Simulation summary

Task: estimate the r²SCAN+rVV10//rev-vdW-DF2 result for C₂H₄ on Zn/Ir(111) at an Zn precoverage of 9.7 atoms/nm² (in-plane cell area 1.03 nm²) (remark: the same calculation in rev-vdW-DF2 missed its lab check on clean surfaces).
Answer: adsorption energy E_ads (negative = bound) -1.22 eV and E_ads − E_ads(clean surface), positive if weaker 0.38 eV

Q: What does RPA+rSE@PBEsol//r²SCAN+rVV10 give for acetylacetone (enol) adsorbed on bare α-quartz SiO2(0001), closed by siloxane bridges (coverage 0.70 per nm², intact) (remark: not checked against measurements)?
A: The adsorption energy (negative if bound) is -0.44 eV.

Task: estimate the r²SCAN+rVV10//rev-vdW-DF2 result for CHCCHCCCHCHO adsorbed on the Ru (101̄1) facet (remark: the same calculation in rev-vdW-DF2 missed its lab check).
Answer: adsorption energy E_ads (negative = bound) -8.50 eV and ΔE_form with CH₄, H₂O and H₂ gases as the energy reference 6.77 eV

Q: What does ωB97M-V//r²SCAN+rVV10 give for Et2O adsorbed on hydroxylated α-Al2O3(0001), with 15.3 bridging OH per nm² (not dissociated, surface concentration 0.73E14 cm-2) (remark: not checked against measurements)?
A: The adsorption energy (negative if bound) is -0.70 eV.

Task: estimate the vdW-DF2 result for SiCl₄ adsorbed on θ-TaN(0001) whose next N layer is fully replaced by NH (not dissociated, surface concentration 1.12E14 cm-2) (remark: not checked against measurements; an idealized termination).
Answer: adsorption energy (negative if bound) -0.40 eV

Task: estimate the HSE06-D3//r²SCAN+rVV10 result for SiH₂Cl₂ on an a-InGaZnO₄ surface with an OH density of 6.9 nm⁻² (not dissociated, surface concentration 0.86E14 cm-2) (remark: not checked against measurements; one small patch, and a learned potential made the glass; the surface is metastable, as it has a lower form; at best metastable, as a reacted form is lower in r2SCAN+rVV10).
Answer: adsorption energy (negative if bound) -1.15 eV

Q: What does rev-vdW-DF2 give for BHF₂ adsorbed on the Mo (321) facet (remark: this method missed its lab check)?
A: The adsorption energy E_ads (negative = bound) is -1.19 eV and the ΔE_form with HF, BH₃ and H₂ gases as the energy reference is -4.14 eV.

Task: estimate the r²SCAN+rVV10 result for atomic O adsorbed on fluorinated bixbyite Y2O3(111), with 9.3 F per nm² (surface concentration 0.52E14 cm-2) (remark: not checked against measurements; one of several forms of this termination).
Answer: adsorption energy (negative if bound) -2.46 eV and adsorption energy E_ads, with ½ E(O₂) as the adsorbate reference 0.37 eV